Calculated properties

According to r²SCAN-D4/SMD//B3LYP-D4, Ga-O cleavage by H3PO4(aq) in a model of Ga silicate (cluster: [Ga(OH)3-OSi(OH)3]⁻) (3 added explicit waters, c(etchant) = 1 mol/L, via initial addition of the new group to the metal) (remark: this method missed its lab check; the metal has fewer neighbors than in many solids, so may react far more easily than its film; the metal may hold too few waters; ωB97M-V's barriers on metals are below measured ones; forms with a further bridge, which can be much lower, were left out) has a largest free energy barrier at 25 °C measured from the reactants or any preceding minimum of 31.4 kJ mol⁻¹ and a log10 of the reaction rate per bond in 1/s from the Eyring equation at 25 °C with 1 M etchant of 7.3. According to ωB97X-D3(BJ), gaseous PH(OMe)⁻ (singlet, anion of: hydrido(methoxo)phosphorus) has a zero point energy (ZPE) of 1.331 eV, a harmonic wavenumber of the lowest-frequency vibration of 188 cm⁻¹ and a highest harmonic frequency of 3019 cm⁻¹. According to r²SCAN on HSE06 geometries, N incorporated on the C sublattice paired with a Si vacancy in 4H-SiC (4H crystal, complex on hexagonal (h) carbon and cubic (k) silicon sites, Q = 0, electron spin 3/2, roughly Cs geometry) (remark: such values missed their lab check; a state with opposed spins is lower; not HSE06's ground state; not corrected for spin contamination; values under 150 MHz may be the supercell's) has an electron spin dipole-dipole part of the fine-structure parameter D of 1380 MHz and an unsigned ZFS E value (electron spin dipolar term only) of 41 MHz. According to transition-state theory on optB88-vdW//r²SCAN+rVV10, the reaction N-H* + Ru(C6H6)(chd) → N-Ru(C6H6)(chd·H)* (Ru(C6H6)(chd) = (benzene)(1,3-cyclohexadiene)ruthenium) on a-Si3N4 slab terminated by NH2 (4.3 nm⁻²) and NH (4.3 nm⁻²) (1.16 nm² slab cell, gas phase at 10 Pa) (remark: r2SCAN+rVV10 missed its lab check on sticking probabilities; a lower path may exist; its edge-sharing tetrahedra may be unusually reactive; one patch of a glass that a learned potential made; other bonds change too; the slab has a lower form) has an Arrhenius activation energy for reaction from the adsorbed state (250 °C) of 1.52 eV, a log10 of the first-order rate constant for reaction of the adsorbed species, in s⁻¹, at 250 °C of -1.4, a decadic logarithm of the reverse reaction rate constant, k in s⁻¹, at 250 °C of 7.1 and a base-10 logarithm of the per-site forward rate in s⁻¹ at 250 °C, assuming no reverse reaction of -6.2.